compound, space group, system, experiment, functional, remark, result
ordered Ga₀.₅Al₀.₅Sb, Cm, -, -, DFT-r2SCAN, -, average Sb-site bond length (4 nearest neighbors) 2.668 angstrom
Co₃PdSi₄, R3, -2% biaxial strain in the (10-10) plane, -, DFT-PBEsol, -, atomic volume 11.1 Å3/atom
GeSi4C5, R3m, -, -, rev-vdW-DF2, -, electronic density of states near the Fermi level (within about 0.2 eV) 0.170 states/eV per atom
alpha-PbF₂, Pnma, +0.5% biaxial strain in the (010) plane, "unstrained PbF2 (cubic, Fm-3m): band gap 5.0 eV", HSE06@PBE, -, theoretical band gap 5.53 eV
CsScMo₂O₈, P3̄m1, +0.5% uniaxial strain along [1-100], -, DFT-r2SCAN, doubtful, directional harmonic mean hole mass ⟨1/mh*⟩⁻¹ 3.518 m0
rock salt AlP, -, -, -, DFT (LDA), -, atomic volume 15.7 Å3/atom
NdAu₂Ge₂, I4/mmm, -, -, rSCAN, -, largest single-site spin moment (m_max) 2.918 μB
ScTiN2, P3m1, -, -, DFT-PBEsol, -, formation energy -2.04 eV/atom
La₂PbS₄, I4̄2d, -, -, DFT-PBE, -, directional harmonic mean hole mass ⟨1/mh*⟩⁻¹ 0.899 m0
CuSbF₄, R3̄m, -, -, HSE03, -, theoretical band gap 2.37 eV
ZrTi₅N₆, C2/m, -1.2% uniaxial strain along [100], -, DFT-PBE, -, unit cell dimension a 15.65 angstrom; b-axis lattice constant 3.064 angstrom; lattice parameter c 5.293 angstrom; theoretical density 5.745 g/cm³; average nearest-neighbor distance 2.123 angstrom; minimum distance from N to its nearest neighbors 2.101 angstrom
CdCoO₂, R3̄m, "-3.6% biaxial strain in the (11-20) plane, other dimensions held", -, MACE-MPA-0 (machine-learned potential), -, E_strain 36.52 meV/atom; mean in-plane normal stress in the tension-positive convention -14.64 GPa